Calculated properties

At the r2SCAN level, Si incorporated on the Bi sublattice (Si(Bi)) in half-Heusler YPtBi (1 in 8) shows a substitution energy of 0.50 eV.
According to PBEsol, B substituting for Si (site 3 of 5) in SnSi5C6 (Cm) (1 in 10) has a substitution energy of 2.08 eV.